Calculations on Os on the Al site in alpha-aluminum(III) oxide (lowest-energy configuration for each charge state) with DD-r²SCAN (remark: not checked against measurements) yield a (0/1-) defect level above the top of the valence band of 6.07 eV, a dε(0/-1)/dP, referenced to the VBM of 9 meV/GPa and a rate of change with pressure of E<sub>C</sub> − E<sub>T</sub> for the (0/-1) level of 41 meV/GPa.
With PBE0-D3(BJ)/SMD//B3LYP-D4 with no outer waters, we obtain for the aqueous conversion of [Y(C3H2O4)(OH)(H2O)4] (pentagonal bipyramidal, singlet, ligand bound by 2 carboxyl O) to [Y(C3H2O4)(OH)(H2O)6] (dodecahedral, singlet, ligand bound by 1 carboxyl O) (balanced by liquid water; ligand, in any protonation state: malonate) (remark: not checked against measurements) a ΔG⦵ at 25 °C of 27.0 kJ/mol.
Calculations on AlSb (F-43m) at a substitutional C doping level of 5.4×10²⁰ cm⁻³ (Al-site dopant fraction x = 3.12%) (periodically arranged neutral impurities, cell dimensions from r2SCAN+rVV10 for the undoped crystal, no spin-orbit interaction) with TASK on r²SCAN geometries (remark: not checked against measurements) yield a shift of the lowest majority-spin component of the split CBM relative to the undoped CBM of -0.095 eV, a spectral weight of the lowest level arising from conduction-band-edge splitting in the majority-spin channel of 59 %, a doping-induced shift of the second-lowest sublevel of the split conduction band edge (majority spin) of 0.150 eV and a SW of the second-lowest conduction-band-edge sublevel, majority spin of 33 %.
With HSE06 ΔSCF on r²SCAN geometries, we obtain for a P antisite on the In site next to a P antisite on the In site in cubic indium monophosphide in F-43m, No. 216 (charge 0, atom: P with 3 In at 2.52 to 2.53 Å, 2.2 Å from the defect) (remark: such values missed their lab check, which had only other elements; one k-point can split like atoms by about 0.3 eV) a P 2p core-level shift relative to the perfect crystal of -0.60 eV.
Calculations on N<sub>2</sub>H<sub>4</sub>(ads) → NH<sub>2</sub>NH(ads) + H(ads) on Ir(211) at a F precoverage of 12.8 nm⁻² (surface cell area 1.09 nm²) with r²SCAN+rVV10//rev-vdW-DF2 (remark: not checked against measurements; the layer rearranges into a higher form than its reference, and a lower one may exist) yield a ΔE<sub>r</sub> (each adsorbed species calculated separately) of 1.20 eV.
Calculations on a Ga atom (bonded to 4 O; 2.66 Å from the defect) at interstitial H (charge +1; as a hydroxyl; nearest metals Ga at 2.3 Å, Ga at 2.5 Å, Ga at 2.5 Å, Ga at 2.7 Å and Zn at 2.8 Å) in amorphous ternary oxide containing gallium and zinc in a mole ratio of 2 to 1 with LAK on r²SCAN geometries (remark: such values missed their lab check; a learned potential made the glass; includes a lasting rearrangement of the glass) yield a C_Q(⁷¹Ga) of 15.5 MHz.
With rev-vdW-DF2, we obtain for an ordered monolayer of the amine C6H7N (R-NH2 → RNH2*, R = phenyl) on (111) face of bare platinum (3.75 molecules per square nanometre, with 1 in the computational cell) (remark: this kind of calculation missed its lab check; such tilts were far too large) a chain tilt θ<sub>t</sub> away from the perpendicular to the surface of 48 degrees.
Calculations on K on the Nb site in B-diniobium pentoxide (growth conditions chosen to minimise the dopant's formation energy, chemical potentials of -3.55 eV (K) and -7.36 eV (Nb) referenced to the elements) with r²SCAN with HSE06 band edges (remark: not converged with the cell's size; not checked against measurements) yield a formation energy E<sub>f</sub> of the defect with charge -2 for a Fermi level at the top of the valence band of 10.20 eV, a formation energy E<sub>f</sub> of the defect with charge -3 for a Fermi level at the top of the valence band of 13.07 eV, a formation energy E<sub>f</sub> of the defect with charge -4 for a Fermi level at the top of the valence band of 14.40 eV and a ΔH<sub>f</sub> (E<sub>F</sub> = E<sub>VBM</sub> + E<sub>g</sub>/2) of 6.14 eV.
Calculations on the band of the symmetric C-H stretch of CH3 bonded to N (2 modes per cell) at the reacting site after the step O-HfCl3* + Me2NNH2 → O-HfCl2(NHNMe2)* + HCl (earlier: HfCl4 binds at O-H and loses Cl as HCl) on α-cristobalite SiO2(101) with 4.9 single silanols per nm² (1.6 nm² cell) with DFT (PBEsol) (remark: not checked against measurements; the product may have lower forms; rough, from few k-points) yield an IR intensity per cell summed over both in-plane directions of 64 km/mol.
With vdW-DF2, we obtain for SiH2(NEt2)2 adsorbed on bare Ti(0001) (coverage 0.64 per nm², reacted: split into SiC8H20N2 (on Ti) and 2 × H (on Ti), 1 Si-H and 1 C-H bonds opened) (remark: the same calculation in r2SCAN+rVV10 missed its lab check) an energy of reactive adsorption from the gas phase, negative for exothermic adsorption of -3.21 eV.
With rev-vdW-DF2, we obtain for solid Mo(C9H14N2)(CO)5 (C9H14N2 has SMILES C=CCN1[C-]=[N+](CC=C)CC1) (hypothetical molecular crystal isostructural with its tungsten counterpart, space group P21/c, 4 formula units per primitive cell) (remark: this method missed its lab check on differences between like compounds) a ΔE<sub>ZPE</sub> (gas minus crystal) of -5.1 kJ/mol.
Calculations on a surface Mo atom (bonded to 10 Mo, and to O of the adsorbate; 0.1 Å above the adsorbate-free surface's top heavy atom; one of 2 alike) beside intact adsorbed (3-aminopropyl)triethoxysilane on clean (110) surface of molybdenum (coverage 0.65 × 10¹⁴ cm⁻²) with RPBE ΔSCF on r²SCAN+rVV10 geometries (remark: its lab check passed, but had no case like this) yield a Mo 3d5/2 core-level binding energy (CLBE, Fermi-level reference, aligned to one measured peak) of 227.83 eV and a ΔBE(Mo 3d5/2) vs. the substrate peak of -0.06 eV.